Calculated properties

Experimentally, Na3Bi (P63/mmc) has a density of 3.7 g/cm³. According to DFT (PBEsol), Na3Bi (trisodium bismuthide) [Fm-3m, no. 225] has a ρ_calc of 4.211 g/cm³, an average nearest-neighbor distance ⟨dNN⟩ of 3.290 angstrom, a lattice parameter a of 7.597 angstrom and an average distance from the Bi site to its 8 nearest neighbors of 3.290 angstrom. At the r2SCAN meta-GGA level, YC6 [Pm-3m, no. 221] (remark: doubtful) shows a ρ_calc of 3.989 g/cm³, a lattice parameter a of 4.062 angstrom and an average distance from the C site to its 5 nearest neighbors of 1.821 angstrom. At the DFT (PBEsol) level, TiZn [P-6m2, no. 187] shows a ρ_calc of 6.268 g/cm³, an average nearest-neighbor distance ⟨dNN⟩ of 2.703 angstrom, a lattice parameter a of 2.703 angstrom, a c-axis lattice parameter of 4.741 angstrom and a minimum nearest-neighbour distance for Zn of 2.703 angstrom. According to r2SCAN meta-GGA, TiSi3O8 [P3, no. 143] has a ρ_calc of 2.069 g/cm³, an average nearest-neighbor distance ⟨dNN⟩ of 1.627 angstrom, a lattice parameter a of 5.206 angstrom, a c-axis lattice parameter of 8.894 angstrom and an average distance from the Ti site to its 4 nearest neighbors of 1.803 angstrom. According to DFT (PBEsol), In2Cd [I4/mmm, no. 139] has a ρ_calc of 7.683 g/cm³, an average nearest-neighbor distance ⟨dNN⟩ of 3.163 angstrom, a lattice parameter a of 3.781 angstrom, a c-axis lattice parameter of 10.34 angstrom and an average distance from the In site to its 10 nearest neighbors of 3.239 angstrom. In the lab, CdSe (F-43m) shows a density of 5.74 g/cm³ (zincblende, 300 K) and a = 6.084 Å (sphalerite). According to DFT (PBEsol), zinc-blende cadmium(II) selenide has a ρ_calc of 5.628 g/cm³, an average nearest-neighbor distance ⟨dNN⟩ of 2.637 angstrom, a lattice parameter a of 6.090 angstrom and an average distance from the Cd site to its 4 nearest neighbors of 2.637 angstrom. According to DFT (PBEsol), In3AlSb4 [Pmm2] has a ρ_calc of 5.372 g/cm³, an average nearest-neighbor distance ⟨dNN⟩ of 2.746 angstrom, a lattice parameter a of 4.551 angstrom, a b of 9.101 angstrom, a c-axis lattice parameter of 6.407 angstrom and an average distance from the Sb site to its 4 nearest neighbors of 2.784 angstrom. According to r2SCAN meta-GGA, Mg3CuO4 [Pm-3m] has a ρ_calc of 4.517 g/cm³, an average nearest-neighbor distance ⟨dNN⟩ of 2.096 angstrom, a lattice parameter a of 4.193 angstrom and an average distance from the Cu site to its 6 nearest neighbors of 2.096 angstrom. According to rev-vdW-DF2, AlB2As3 [Cmcm, no. 63] has a ρ_calc of 3.733 g/cm³, an average nearest-neighbor distance ⟨dNN⟩ of 2.019 angstrom, a lattice parameter a of 3.563 angstrom, a b of 19.19 angstrom, a c-axis lattice parameter of 7.114 angstrom and a mean first-shell distance at the As site of 1.995 angstrom. At the DFT (PBE) level, Li3Cu3NAs [Pmmm, no. 47] shows a ρ_calc of 3.054 g/cm³, an average nearest-neighbor distance ⟨dNN⟩ of 2.070 angstrom, a lattice parameter a of 4.324 angstrom, a b of 4.618 angstrom, a c-axis lattice parameter of 8.181 angstrom and an average distance from the Li site to its 2 nearest neighbors of 2.260 angstrom. According to r2SCAN meta-GGA, Pb2TiNbO6 [P4/mmm] has a ρ_calc of 8.430 g/cm³, an average nearest-neighbor distance ⟨dNN⟩ of 2.142 angstrom, a lattice parameter a of 4.003 angstrom, a c-axis lattice parameter of 8.003 angstrom and an average distance from the Pb site to its 12 nearest neighbors of 2.833 angstrom. According to DFT (PBEsol), RbK5I6 [C2/m, no. 12] has a ρ_calc of 3.300 g/cm³, an average nearest-neighbor distance ⟨dNN⟩ of 3.486 angstrom, a lattice parameter a of 8.629 angstrom, a b of 14.95 angstrom, a c-axis lattice parameter of 8.628 angstrom and a conventional-cell β of 109.5 deg.